Simulation summary

With PBEsol, we obtain for PtNi₃ (space group I4/mmm) (AFM, alternating (100) planes) an electronic density of states near the Fermi level (within about 0.4 eV) of 2.031 states/eV per atom, a highest spin moment of any atom of 0.000 μB and a ΔE relative to the ferromagnetic (FM) start of 39.35 meV per Ni atom.

With PBEsol, we obtain for Mg₂Sc₂Pd₃Pt₉ (space group Fmm2) an electronic density of states near the Fermi level (within about 0.4 eV) of 0.759 states/eV per atom and a total-energy difference E − E(ordered I4/mmm) of 0.980 meV per atom.

Calculations on Cu₄Co₃IrTe₈ (space group R3̄m) with PBEsol yield an electronic density of states near the Fermi level (within about 0.4 eV) of 0.425 states/eV per atom, an isotropic shear modulus μ (Hill approximation) of 15.98 GPa, a polycrystalline Young's modulus (Hill) of 44.61 GPa, an elastic tensor component C11 of 84.79 GPa, an elastic tensor component C12 of 42.64 GPa and an elastic tensor component C13 of 58.26 GPa.

With PBEsol, we obtain for ordered ScTe₀.₇₅Se₀.₂₅ (space group Cmmm) (ordered, space group Imma, 42% unlike pairs) an electronic density of states near the Fermi level (within about 0.4 eV) of 0.611 states/eV per atom and a total-energy difference E − E(ordered Cmmm) of 0.000 meV per atom.

With rev-vdW-DF2, we obtain for TaMo₃Te₈ (space group Imm2) an electronic density of states near the Fermi level (within about 0.4 eV) of 0.390 states/eV per atom.

Calculations on Zr₃TaPt₄Pd₈ (space group I4/mmm) with LDA yield an electronic density of states near the Fermi level (within about 0.4 eV) of 0.807 states/eV per atom.

With r2SCAN, we obtain for MgCd₂Sc₆Pb₃ (space group C2/m) an electronic density of states near the Fermi level (within about 0.4 eV) of 0.917 states/eV per atom, an isotropic shear modulus μ (Hill approximation) of 32.87 GPa, a polycrystalline Young's modulus (Hill) of 84.71 GPa, a ν (Hill average) of 0.289, a longitudinal sound speed in the polycrystalline material of 3.999 km/s and a transverse sound velocity vt of the polycrystalline aggregate of 2.179 km/s.

Calculations on MnPd₄ (space group P1̄) (+1% axial strain along [010] at fixed cross-section) with r2SCAN yield an electronic density of states near the Fermi level (within about 0.4 eV) of 0.983 states/eV per atom, a highest spin moment of any atom of 4.199 μB, an E(ε) − E(0) of 1.230 meV per atom and a σ (uniaxial, tension positive) of 2.486 GPa.